Computed values

The band of the symmetric C-H stretch of CH3 bonded to C (3 modes per cell) at the reacting site after the step Si-H* + Hf(NEtMe)4 → Si-Hf(NEtMe)3* + HNEtMe on H–Si(100)(2×1) with one Si–H bond per dimer atom (computational cell 1.2 nm² in area) was studied in PBEsol (remark: not checked against measurements; the product may have lower forms; rough, from few k-points), where its infrared intensity (per cell, summed over both in-plane directions) equals 84 km/mol.
Within harmonic transition-state theory on r2SCAN+rVV10//rev-vdW-DF2, CH3CH2CHC* → CH3CHCHC* + H* on the Sc/Si-terminated ScSi(010) surface (lattice constants c < a < b) (remark: the same calculation in rev-vdW-DF2 missed its lab check on barriers; the program warned about an electronic state) is found to have a log10 of the forward rate constant in s⁻¹ (200 °C) of 4.9, a log10 of the forward rate constant in s⁻¹ (300 °C) of 6.3, a log10 of the forward rate constant in s⁻¹ (400 °C) of 7.4 and a log10 of the backward rate constant in s⁻¹ (300 °C, per site at unit coverages) of 4.8.
the reaction SiH3N(C(CH3)(NCH(CH3)2))(CH(CH3)2)* → SiH2N(C(CH3)(NCH(CH3)2))(CH(CH3)2)* + H* on Co/Si-terminated CoSi(100) was studied in r2SCAN+rVV10//rev-vdW-DF2 (remark: the same calculation in rev-vdW-DF2 missed its lab check; it probably has a faster way to split; the slab's lower magnetic state isn't used), where its activation barrier from the adsorbed reactant equals 0.59 eV and its energy of the transition state relative to the gas-phase reactant equals -2.27 eV.
Within RPBE-D3//r2SCAN+rVV10, SnBr4 adsorbed on α-cristobalite SiO2(101) with 4.9 single silanols per nm² (coverage 0.61 per nm², intact) (remark: the same calculation in r2SCAN+rVV10 missed its lab check) is found to have an adsorption energy (negative if bound) of -0.42 eV.